- substitutional Zn on the W site in amorphous W$_{50}$Si$_{20}$N$_{30}$, site average: PBEsol on r2SCAN geometries (remark: not checked against measurements; a learned potential made the glass; only 2 sites gave a value; sites were chosen for an easy hop of the host's atom) vacancy-mediated migration barrier into an adjacent W vacancy 0.22 eV
- substitutional B on the W site in amorphous W$_2$C, site average: PBEsol on r2SCAN geometries (remark: not checked against measurements; a learned potential made the glass; sites were chosen for an easy hop of the host's atom) vacancy-mediated migration barrier into an adjacent W vacancy 1.00 eV
- substitutional Bi on the W site in amorphous W$_{64}$B$_{20}$N$_{16}$, site average: PBEsol on r2SCAN geometries (remark: not checked against measurements; a learned potential made the glass; some hops end in hardly any well; only 1 site gave a value; sites were chosen for an easy hop of the host's atom) vacancy-mediated migration barrier into an adjacent W vacancy 0.01 eV, difference in vacancy-mediated diffusion activation energy from W self-diffusion, taken as barrier difference less vacancy binding energy -2.12 eV
- substitutional Sb on the W site in amorphous W$_2$C, site average: RPBE on r2SCAN geometries (remark: not checked against measurements; a learned potential made the glass; only 1 site gave a value; sites were chosen for an easy hop of the host's atom) vacancy-mediated migration barrier into an adjacent W vacancy 0.78 eV, difference in vacancy-mediated diffusion activation energy from W self-diffusion, taken as barrier difference less vacancy binding energy 0.34 eV
- substitutional Zr on the W site in amorphous WSi$_2$, site average: PBEsol on r2SCAN geometries (remark: not checked against measurements; a learned potential made the glass; other atoms move most in some hops; only 2 sites gave a value; sites were chosen for an easy hop of the host's atom) vacancy-mediated migration barrier into an adjacent W vacancy 0.63 eV, difference in vacancy-mediated diffusion activation energy from W self-diffusion, taken as barrier difference less vacancy binding energy -1.94 eV
- Pd on W's site in amorphous W4N, mean over sites: RPBE on r2SCAN geometries (remark: not checked against measurements; a learned potential made the glass; sites were chosen for an easy hop of the host's atom) vacancy-mediated migration barrier into an adjacent W vacancy 0.45 eV
- substitutional Ge on the W site in amorphous WSi$_2$, site average: PBEsol on r2SCAN geometries (remark: not checked against measurements; a learned potential made the glass; other atoms move most in some hops; sites were chosen for an easy hop of the host's atom) vacancy-mediated migration barrier into an adjacent W vacancy 0.57 eV